With PBEsol, we obtain for NaSr2LiCl6 (R3) (remark: without LO-TO splitting) a top optical phonon of 227 cm-1.